1. gallium on the aluminum site near the Al2O3/GaN(0001) interface, a-Al2O3/GaN(000-1) N-face, interface 2, 3.1 Å into the a-Al2O3, site bonded to 4 O: HISS (remark: one site in one model; shallow levels aren't counted) stable charge state across the GaN band gap 0.00 e
2. Si on Ga's site near the interface of Si3N4 on the polar faces of GaN, 3.3 Å into the GaN from interface 1, the Ga face, (0001), of GaN against Si3N4: r²SCAN (remark: one site in one model; shallow levels aren't counted) stable charge state across the GaN band gap 1 e